Within r²SCAN, Ni<sub>2</sub>BeAl (space group Fm-3m, no. 225) is found to have a shear modulus of elasticity of 56 GPa and an elastic modulus (E) of 152 GPa. Within r2SCAN with spin-orbit coupling, SrReO<sub>3</sub> (space group Pnma, no. 62) is found to have a spin canting angle of 0.00 deg and a weak ferromagnetic moment per magnetic atom of 0.000 μB. Within r2SCAN+rVV10, Li<sub>3</sub>CrF<sub>6</sub> (space group P2<sub>1</sub>/c, no. 14) (remark: the magnetic order is undecided) is found to have a magnetic moment per atom of 0.3 μB/atom. Ba<sub>2</sub>MgAs<sub>2</sub> (space group Ibam, no. 72) was studied in GGA-PBE, where its magnetic moment per atom equals 0.0 μB/atom. GdAu<sub>2</sub>In (space group Fm-3m, no. 225) was studied in r²SCAN (remark: the magnetic order is undecided), where its magnetic moment per atom equals 0.0 μB/atom. Within r2SCANh, Ca<sub>6</sub>N<sub>3</sub>IF<sub>2</sub> (space group P-3m1, no. 164) is found to have a theoretical band-gap energy of 2.8 eV. Within r²SCAN, Co<sub>3</sub>RuS<sub>8</sub> (space group R-3, no. 148) is found to have a theoretical band-gap energy of 0.0 eV. Within r2SCAN+U, MnMoCl<sub>6</sub> (space group P1, no. 1) is found to have a volume of 26 Å³ per atom. Within r2SCAN+rVV10, AgBI4 (space group I222) is found to have a magnetic moment per atom of 0.0 μB/atom. LiAg<sub>3</sub>O<sub>2</sub> (space group Ibam, no. 72) was studied in r2SCAN+rVV10, where its formation enthalpy equals -0.7 eV/atom. Within HSE, HoClF2 (space group P42/mnm) (remark: 4f levels left out) is found to have a theoretical minimum direct band gap of 7.45 eV. Within PBEsol+DMFT at 600 K with a fixed double counting, Mo<sub>2</sub>Mn<sub>3</sub>Si (space group P6<sub>3</sub>/mmc, no. 194) (double counting: fixed, kelvin: 600) is found to have a magnetic-ion PDOS normalized to the total DOS at the poorer DMFT gap edge (0 when the gap is absent or determined by a wide band) of 0.0 % and an average long-lived magnetic moment of the Mn atoms from DMFT of 1.3 μB. EuTaWO<sub>6</sub> (space group P4mm, no. 99) was studied in r²SCAN, where its shear modulus of elasticity equals 91 GPa and its elastic modulus (E) equals 239 GPa. AlVO<sub>3</sub> (space group C2/m, no. 12) was studied in GGA-PBE, where its ρ equals 3.97 g cm⁻³, its formation energy ΔE<sub>cp</sub> relative to the most competing phases equals 72 meV per atom, its cohesive energy equals 6.19 eV/atom and its electronic density of states at the Fermi level N(E<sub>F</sub>) equals 0.45 per eV per atom. Tb2O3 (space group C2/m) was studied in r²SCAN (remark: 4f moments left out), where its magnetic moment per atom equals 0.0 μB/atom. Within r²SCAN, FeCr<sub>3</sub>O<sub>6</sub> (space group R3, no. 146) is found to have a largest atom-resolved magnetic moment of 3.76 μB, a net magnetization of 0.48 T and a FM stabilisation energy against the most favourable competing order of -129 meV per magnetic atom.